DFT results

the Σ9 (114)[1-10] symmetric tilt grain boundary in fcc Cu, pulled along its normal at 0 K with the lateral lattice held, 54-site bicrystal 2.5 Å across at its narrowest with boundaries 12 Å apart, 450 eV cutoff, strain counted from the clean bicrystal's length | r2SCAN (remark: a lower structure of the boundary may exist; the cell's two boundaries interact) | maximally elongated Cu–Cu bond length, 0% strain 2.62 angstrom | largest interstitial hole radius at 0% strain, measured to the nearest atom centre 1.8 angstrom